DFT results

* ligand dissociation Ru(CH₂C(CH)CH₂)(CO)₃* → Ru(CO)₃* + CH₂C(CH)CH₂* on the (101̄5) facet of Ru: rev-vdW-DF2 (remark: the barrier may be too low, as DFT didn't follow the whole path) Ru-C distance in the transition state (breaking bond) 2.71 Å, magnitude of the transition state's imaginary frequency (rigid slab) 117 cm-1, net Bader charge on the adsorbate in the transition state -1.38 e, zero-point correction to the forward barrier -0.07 eV